DFT results

Calculations on NiCr2Se4 (C2/m) with r2SCAN meta-GGA yield an avg. on-site spring constant k of Ni of 75 N/m, an avg. on-site spring constant k of Cr of 155 N/m and an avg. on-site spring constant k of Se of 130 N/m.
Calculations on Cu2ZnGeTeS3 (Cm) (at 300 K) with r2SCAN meta-GGA yield a lattice thermal conductivity κL in the a direction of 7.2 W/mK, a lattice thermal conductivity along the b axis of 5.8 W/mK and a κ_lat (c axis) of 6.5 W/mK.
Calculations on Sn2Se3 (P-3m1) with PBEsol + SOC yield a plasma frequency along the a axis of 3.4 eV and a c-axis plasma frequency of 3.4 eV.
With HSE06 hybrid DFT, we obtain for Y2Se2S (Cmcm) an optical dielectric constant of 7.00, an index of refraction (n) of 2.64, a double refraction of 0.068, a reflectance in the transparent region below the gap of 0.204 and a high-frequency polarizability α∞ of 19.7 Å³ per formula unit.